Computed values

Task: estimate the DFT-PBEsol result for a thin (10-10)-oriented layer of Zr6AlAs2 (~13 Å thick, indexed on the ordered crystal's axes, outermost Zr replaced by Ti).
Answer: electronic density of states near the Fermi level (within about 0.2 eV) 0.802 states/eV per atom, spin polarization near the Fermi level 24.25 % and max. atomic spin moment ms 0.869 μ_B

Q: What does DFT (r2SCAN) give for a neutral Al vacancy (site 1 of 2) in V12MnAl3 (Pmmm) (32-atom cell)?
A: The average displacement of first-nearest-neighbor atoms away from the defect site is 0.003 Å and the maximum host-atom displacement is 0.045 Å.

Q: What does rev-vdW-DF2 give for a neutral S vacancy (site 1 of 3) in NbW3S6Se2 (P-6m2) (36-atom cell, from the pure elements) (remark: doubtful: it includes the strain energy of another functional's geometry)?
A: The formation energy E_f is 3.7 eV.

Task: estimate the WC result for Cu2HgSiSe4 (Pmn21).
Answer: theoretical energy gap between occupied and unoccupied states 0.000 eV

Q: What does DFT (r2SCAN) give for Sr substituting for Ca (site 1 of 3) in breyite (CaSiO3) (P-1) (1 in 6)?
A: The substitutional energy is 0.2 eV.

Q: What does DFT (r2SCAN) give for a neutral Sr vacancy in Sr2NiH5 (I4mm) (32-atom cell) (remark: doubtful: a missing or small moment may come from starting with too little spin, or none)?
A: The electronic density of states near the Fermi level (within about 0.4 eV) is 0.194 states/eV per atom.

Q: What does PBEsol+DMFT give for HfTiSn (P-62m, #189)?
A: The long-time d-shell moment in the paramagnet (maximum over sites) is 0.162 μ_B, the maximum instantaneous local moment of a d shell is 1.669 μ_B and the quasiparticle mass enhancement is 1.155.

Task: estimate the SCAN+rVV10 result for a neutral interstitial boron atom in Ag4Al3 (P1, #1) (28-site supercell, μ_Al at the Al-rich limit) (remark: doubtful: it includes the strain energy of another functional's geometry).
Answer: formation energy E_f 1.0 eV

Task: estimate the hybrid DFT (HSE06) result for the CaRhN(110) surface (P4/mmm, #123) (film thickness 7.5 Å) (remark: doubtful: it includes the strain energy of another functional's geometry).
Answer: surface energy 0.8 J/m²

Q: What does DFT (r2SCAN) give for Cd2Zn4STe2Se3 (Cm, #8)?
A: The E_f is -0.7 eV per atom.

Q: What does hybrid DFT (HSE06) give for the WMoGe2Si2(110) surface (P4/mmm, #123) (film thickness 6.9 Å)?
A: The theoretical energy gap is 0.0 eV.

Q: What does vdW-DF-cx give for Mg4ZnCdO6 (C2)?
A: The hole effective mass (harmonic mean over directions) is 0.929 mₑ.

Task: estimate the hybrid DFT (HSE06) result for LiMgBN2 (I-4m2, #119).
Answer: theoretical largest energy gap near the Fermi level 3.839 eV and theoretical energy gap between occupied and unoccupied states 3.839 eV

Q: What does r²SCAN+D3(BJ)-ATM give for a neutral interstitial lithium atom in Na2PdO3 (C2/m, #12) (36-atom cell, chemical potentials of the pure elements)?
A: The formation energy E_f is -0.5 eV.

Q: What does hybrid DFT (HSE06) give for a thin (110)-oriented layer of YScIrZn (approx. thickness 10 Å, Lu instead of the outermost Sc)?
A: The theoretical energy gap is 0.0 eV.

Q: What does hybrid DFT (HSE06) give for the InGaB2As4(010) surface (P1, #1) (film thickness 3.7 Å)?
A: The conduction band minimum below the vacuum level is 3.7 eV.